DFT results

According to PET-OMat-S+D3(BJ) (machine-learned potential), a 2D sheet of BiSbSeTe<sub>2</sub> in C2/m (1-layer) has a cleaving energy of 0.39 J/m2.
At the SCAN level, neutral aluminum on the indium site (site 2 of 2) in InAl<sub>2</sub>Sb<sub>3</sub> in P1 (relative to the pure elements, supercell of 24 atoms) (remark: doubtful: it includes the strain energy of another functional's geometry) shows a defect formation enthalpy ΔH<sub>f</sub> of -0.04 eV.
At the HSE level, a 2D sheet of Bi<sub>2</sub>S<sub>3</sub> shows an E<sub>vac</sub> − E<sub>VBM</sub> of 6.93 eV.
At the PET-OMat-S (machine-learned potential) level, a Sc<sub>3</sub>RuC<sub>4</sub>(100) slab in Immm (8.2 Å thick) shows a surface energy σ of 1.56 J/m2.
At the GGA-PBEsol level, strontium substituting for barium in BaAlBO<sub>3</sub>F<sub>2</sub> in P-62c (sublattice concentration 1/6) shows a lattice constant a of 4.862 angstrom, a cell parameter along the c axis of 9.263 angstrom, a doped-site bond distance d<sub>avg</sub>, averaged over the 12 nearest neighbours of 2.815 angstrom and a change in average atomic volume of -1.443 %.
According to GGA-PBEsol, Co<sub>2</sub>NiCu<sub>2</sub> in Immm has an average DOS within approximately ±0.2 eV of the Fermi level of 0.934 states/eV per atom, a spin polarisation near the Fermi level of -61.20 % and a maximum local spin moment of 1.650 μ_B.
At the GGA-PBEsol level, a neutral Zn vacancy (site 1 of 3) in MgZn3O4 in P3m1 (32-atom cell, from the pure elements) shows a defect formation enthalpy ΔH<sub>f</sub> of 5.61 eV.
According to r²SCAN, arsenic substituting for germanium (site 2 of 5) in ordered Sn<sub>0.125</sub>Ge<sub>0.875</sub> in Amm2 (dopant: As, 3.57%) (remark: doubtful) has an average DOS within approximately ±0.4 eV of the Fermi level of 0.109 states/eV per atom.
According to MACE-MPA-0 (machine-learned potential), Y<sub>2</sub>Lu<sub>2</sub>O<sub>3</sub>S<sub>3</sub> in Pm has a highest Gamma-point phonon wavenumber of the calculated cell of 498.9 1/cm and an enthalpy of mixing ΔH<sub>mix</sub> from the Pm end members Y<sub>4</sub>O<sub>3</sub>S<sub>3</sub> and Lu<sub>4</sub>O<sub>3</sub>S<sub>3</sub> of 15.91 meV/atom.
According to LDA, a neutral gallium vacancy in Mn<sub>2</sub>GaAl<sub>2</sub>Ge in P4mm (relative to the pure elements, supercell of 24 atoms) (remark: doubtful: it includes the strain energy of another functional's geometry) has a defect formation enthalpy ΔH<sub>f</sub> of 2.74 eV.
According to HSE06@PBE, a 2D sheet of ordered Cd<sub>0.5</sub>Zn<sub>0.5</sub>Cl<sub>2</sub> in C2/m (1-layer) has a calculated band gap of 5.43 eV.
At the LDA level, pyrite-type PdAs<sub>2</sub> shows an average DOS within approximately ±0.4 eV of the Fermi level of 0.223 states/eV per atom.
According to revPBE, a (11-20)-oriented film of ordered Cd<sub>0.5</sub>Hg<sub>0.5</sub>S (roughly 8 Å in thickness, outermost S sites occupied by Te) has an E<sub>vac</sub> − E<sub>VBM</sub> of 5.30 eV.
At the MACE-MPA-0 (machine-learned potential) level, the (110) surface of ZrTiO4 in Pmc21 (10.8 Å film) (remark: doubtful) shows a surface energy σ of 0.47 J/m2.
At the revPBE level, a 2D sheet of Hf<sub>3</sub>SeS<sub>5</sub> shows a calculated band gap of 1.17 eV.
At the optB88-vdW level, a 2D sheet of GeBiInSe<sub>4</sub> shows a conduction band minimum below the vacuum level of 5.26 eV.
According to rev-vdW-DF2, NbW<sub>3</sub>Se<sub>8</sub> in Pm has a ΔE<sub>f</sub> of -0.53 eV/atom.
According to MS2, a neutral gallium vacancy (site 3 of 4) in Ga<sub>2</sub>AlP<sub>3</sub> in P3m1 (48-atom supercell) has a maximum local spin moment of 0.203 μ_B.
At the rev-vdW-DF2 level, the (10-10) surface of wurtzite InN in P63mc (12.4 Å film) shows an E<sub>vac</sub> − E<sub>VBM</sub> of 5.40 eV.
At the r2SCAN+D3(BJ)-ATM level, a Ga<sub>2</sub>BSbAs<sub>2</sub>(11-20) slab in P3m1 (5.8 Å thick) shows a surface energy σ of 0.91 J/m2.
According to GGA-PBEsol, a TaSnS<sub>2</sub>(11-20) slab in P6<sub>3</sub>/mmc (4.9 Å thick) has an average DOS within approximately ±0.2 eV of the Fermi level of 0.418 states/eV per atom.
According to GGA-PBE, vanadium substituting for tin (site 1 of 2) in SnGeSiN<sub>4</sub> in Pm (sublattice concentration 1/4) has a lattice constant a of 8.054 angstrom, a b-axis length of 3.127 angstrom, a cell parameter along the c axis of 8.148 angstrom, a doped-site bond distance d<sub>avg</sub>, averaged over the 4 nearest neighbours of 1.869 angstrom and a change in average atomic volume of -0.988 %.
At the PBE+D3(BJ) level, a (11-20)-oriented film of ordered Mg<sub>0.5</sub>Zn<sub>0.5</sub>O (approximately 8 Å thick, {110} in cubic notation) shows a conduction band minimum below the vacuum level of 3.51 eV.
According to vdW-DF-C09, the (100) surface of CoNiSi2 in Pmn21 (9.5 Å film) has an average DOS within approximately ±0.2 eV of the Fermi level of 0.431 states/eV per atom.
At the WC level, ZnTe shows a hole conductivity effective mass (directional harmonic mean) of 0.161 mₑ. Experimentally, it has a hole mass of 0.6 m_e (300 K).
At the PET-OMat-S (machine-learned potential) level, an ordered Ga<sub>0.5</sub>Al<sub>0.5</sub>Sb(11-20) slab in R3m (11.0 Å thick) shows a surface energy σ of 0.50 J/m2.
According to PBE+D3(BJ), neutral tellurium on the selenium site in ZrSeTe in P-6m2 (24-atom supercell) has an average DOS within approximately ±0.4 eV of the Fermi level of 0.530 states/eV per atom.
At the GGA-PBE level, a MgAu<sub>2</sub>Al(10-10) slab in P6<sub>3</sub>/mmc (11.5 Å thick) shows an average DOS within approximately ±0.2 eV of the Fermi level of 0.347 states/eV per atom.
At the r²SCAN level, a neutral germanium vacancy in ordered Ge<sub>0.25</sub>Si<sub>0.75</sub> in R-3 (supercell of 32 atoms, under germanium-rich conditions) (remark: doubtful: it includes the strain energy of another functional's geometry) shows a defect formation enthalpy ΔH<sub>f</sub> of 2.35 eV.
According to r²SCAN, rubidium substituting for potassium (10-fold site) in K<sub>4</sub>HgP<sub>2</sub> in R-3m (sublattice concentration 1/16) has a substitution energy of 0.07 eV.
According to GGA-PBE, a neutral arsenic vacancy in ordered AlP<sub>0.5</sub>As<sub>0.5</sub> in P3m1 (36-atom supercell) has an average nearest-neighbor outward relaxation at the defect site of -0.131 angstrom and a largest displacement of a host atom of 0.582 angstrom.
According to GGA-PBE, a TaAl(10-10) slab in R-3m (6.7 Å thick) has a work function Φ of 4.18 eV.